First-principles data

Na3AgBr3I (Pm-3m) / PET-OMAD-S (machine-learned potential) (remark: doubtful: the cell and its end members may not have kept one structure) / alloy formation enthalpy from the Pm-3m parent compounds Na4Br3I and Ag4Br3I 31.67 meV/atom